First-principles data

Crystal, System, Method, Remark, Segregation energy from a substitutional site in bulk MoSi2 (negative if bound) [eV]
As substituting for Si at the (112)[1-10] symmetric tilt grain boundary in C11b MoSi2, "substituting for Si 2.8 Å from the boundary plane, one solute atom per 0.82 nm²", r2SCAN, not checked against measurements, -0.19